Calculated properties

Crystal; Symmetry; Method; Remark; Energy relative to the composition-weighted average of TiPtO₄ and TiPtS₄ in their I41md forms [meV per atom]
monoclinic PtTiS₃O; Cm, no. 8; HSEsol; doubtful: it includes the strain energy of another functional's geometry; 76.80